DFT results

## Zr6FeCu5 in No. 71, same cell size and shape as Zr6FeCd5
HSE results
density of states within about 0.4 eV of the Fermi energy: 0.573 states/eV per atom
DOS spin polarization near E_F: 3.08 %
largest single-site spin moment (m_max): 2.809 μ_B

## Na2ZnTiTe4 in No. 82
r²SCAN results
computed energy gap: 1.1 eV

## In2S3 in No. 167, [0001] axis strained uniaxially by -0.75%
WC results
computed minimum direct energy gap: 0.635 eV
measured: unstrained In2S3 (β, I41/amd): smallest direct gap 2.0 eV (300 K, optical)

## Hf2CN4 in No. 164
HSE06+BSE results
binding energy E_b of the lowest-energy direct exciton: 0.350 eV
refractive index at λ = 589 nm from the Bethe–Salpeter equation: 2.552

## RhNi7 in No. 225, -2.4% (001) biaxial strain
WC results
net spin moment: 0.6 μB per atom

## Tl2SnCl6 in No. 225, ε_biax = +1.5% in the (001) plane, all other strains zero
GGA-PBEsol results
electron band mass: 0.44 mₑ

## In2Cu in No. 164
DFT-LDA results
volume: 20 A^3/atom

## Ba3Mg2Cu2As4 in No. 164
vdW-DF-C09 results
volume: 25 A^3/atom

## IrCu4Ag in No. 156, [11-20] axis strained uniaxially by +3%
HISS results
volume: 13 A^3/atom

## Ba2Mg5Si3 in No. 99
PET-MAD-S 1.6 (machine-learned potential) results
E_f: -0.3 eV atom⁻¹

## Pb4Ge3Sn in No. 35, +2% (100) biaxial strain
r²SCAN results
cell parameter a: 8.489 angstrom
cell length b: 9.370 angstrom
lattice parameter c: 6.847 angstrom
volumetric mass density: 7.107 g cm⁻³
nearest-neighbor distance averaged over all atoms: 2.680 angstrom
distance from tin to the closest atom in its first coordination shell: 2.682 angstrom

## NaAgBaMnV2O8 in No. 156
r²SCAN results
computed energy gap: 1.8 eV

## Rb2KNb3O9 in P3m1, at 3 GPa
HSE results
strong-absorption onset (α = 10 μm⁻¹): 4.846 eV
reflectance R at λ = 589 nm: 13.16 %
refractive index n (λ = 589 nm): 2.138
extinction coefficient at 589 nm: 0.000
refractive index n (λ = 193 nm): 2.446
extinction coefficient at 193 nm: 1.234

## HgGaSbSe in No. 160
SevenNet-l3i5 (machine-learned potential) results
E_f: -0.2 eV atom⁻¹

## Sc2VPO8 in No. 119, P = 6 GPa
PET-OMat-S (machine-learned potential) results
volume: 11 A^3/atom

## YInC3N6 in No. 8
GGA-PBEsol results
electron band mass: 1.49 mₑ

## Rb2TeSeS4 in No. 1, [001] axis strained uniaxially by -2.4%
HSE results
computed minimum direct energy gap: 2.108 eV
m_h* (harmonic average over directions): 1.532 mₑ
elastic strain energy: 0.664 meV/atom
uniaxial normal stress (compression negative): -0.293 GPa

## NiAlCl6 in No. 12, +4.5% (100) biaxial strain
HSEsol results
largest single-site spin moment (m_max): 1.017 μ_B

## In2GaP2As in No. 71, P = 10 GPa
r²SCAN results
remark: doubtful
extinction coefficient at 589 nm: 1.262

## Y3Ni2Ag3 in No. 189
LAK results
remark: doubtful: the average over energy may be far from the value at the Fermi level itself, and can even change the other way
density of states within about 0.2 eV of the Fermi energy: 0.683 states/eV per atom

## Ca4MgTe5 in No. 166, P = 6 GPa
HSE results
cell parameter a: 4.276 angstrom
lattice parameter c: 52.59 angstrom
volumetric mass density: 4.921 g cm⁻³
nearest-neighbor distance averaged over all atoms: 3.011 angstrom
distance from tellurium to the closest atom in its first coordination shell: 2.914 angstrom
longest Te–neighbour distance in the first coordination sphere: 3.071 angstrom

## LaY2RhPd2Al3 in Amm2
GGA-PBEsol results
reflectance R at λ = 589 nm: 54.09 %
refractive index n (λ = 589 nm): 2.536
extinction coefficient at 589 nm: 3.097
refractive index n (λ = 193 nm): 1.096
extinction coefficient at 193 nm: 1.827

## NiPtAg4Cu10 in No. 6, [001] axis strained uniaxially by +3%
HSE results
computed energy gap: 0.0 eV

## 3R-MoS2 in R3m, +4.5% shear strain between [11-20] and [0001]
HSE06+D3 results
remark: doubtful
electron band mass: 0.60 mₑ
measured: MoS2 (P63/mmc): electron mass 0.85 m_e (approximate, electron-doped surface layer, density of order 1e13 cm-2, ARPES)